DFT results

Ag<sub>2</sub>HgSe<sub>2</sub> [P2<sub>1</sub>/c, monoclinic]
functional: r2SCAN+rVV10
G: 13 GPa
modulus of elasticity: 37 GPa

ScSbO3 [R3m]
functional: r2SCAN meta-GGA
G: 36 GPa
modulus of elasticity: 95 GPa

Al<sub>9</sub>Si<sub>2</sub>O<sub>16</sub>(BO<sub>3</sub>) [Cm, monoclinic]
functional: r2SCAN meta-GGA
G: 87 GPa
modulus of elasticity: 224 GPa

Y<sub>3</sub>ScS<sub>6</sub> [R3, rhombohedral]
functional: r2SCAN meta-GGA
G: 30 GPa
modulus of elasticity: 81 GPa

CaRhO<sub>3</sub> [Cmcm, orthorhombic]
functional: r2SCAN meta-GGA
G: 85 GPa
modulus of elasticity: 219 GPa

Cs₂AgInCl₆ double perovskite [Fm3̄m]
functional: r2SCAN meta-GGA
G: 12 GPa
modulus of elasticity: 32 GPa

YBiV<sub>2</sub>O<sub>8</sub> [I-4m2, tetragonal]
functional: r2SCAN meta-GGA
G: 45 GPa
modulus of elasticity: 121 GPa

zinc blende CoN
functional: DFT (PBEsol)
G: 52 GPa
modulus of elasticity: 147 GPa